Calculated properties

| Formula | Symmetry | Method | Calculated min. direct gap [eV] | Calculated energy gap including spin-orbit interaction [eV] |
|---|---|---|---|---|
| PaAlC2 | P3m1 | HSE | 1.79 | 1.30 |